Calculated properties

Task: estimate the ωB97X-D3(BJ) result for CpNiNO + N2H4 → Ni(NH2NH)(NO) + CpH (gas phase).
Answer: H-C distance (new bond in the second product) 1.11 Å and H-C Mayer bond order (new bond in the second product) 0.92

Q: What does ωB97X-D3(BJ) give for the TS of the protolysis Pt(CH3)2(CO)2(g) + CH3OH(g) → Pt(CH3O)(CH3)(CO)2(g) + CH4(g) (reaction path with spin multiplicity 1)?
A: The H-C distance (forming bond) is 1.36 Å and the H-C Mayer bond order (forming bond) is 0.51.

Task: estimate the ωB97X-D3(BJ) result for the transition state of the gas-phase protolysis Rh(EtCp)(CO)2 + HBr → RhBr(CO)2 + EtCpH (singlet path; EtCpH: 1-ethylcyclopentadiene).
Answer: H-C distance (forming bond) 1.32 Å and H-C Mayer bond order (forming bond) 0.49

Q: What does ωB97X-D3(BJ) give for the reactant complex of the gas-phase protolysis MoH2(EtCp)2 + CH3OH → MoH2(CH3O)(EtCp) + EtCpH (singlet; EtCpH: 1-ethylcyclopentadiene)?
A: The H-C distance (bond that the reaction forms) is 2.90 Å and the H-C Mayer bond order (bond that the reaction forms) is 0.00.

Task: estimate the ωB97X-D3(BJ) result for the transition state of the gas-phase protolysis NbCp(CO)4 + N2H4 → Nb(NH2NH)(CO)4 + CpH (singlet path).
Answer: H-C distance (forming bond) 1.29 Å and H-C Mayer bond order (forming bond) 0.60

Q: What does ωB97X-D3(BJ) give for the reactant complex of the gas-phase protolysis Pt(CH3O)(CH3)(CO)2 + CH3OH → Pt(CH3O)2(CO)2 + CH4 (singlet)?
A: The H-C distance (bond that the reaction forms) is 4.25 Å and the H-C Mayer bond order (bond that the reaction forms) is 0.00.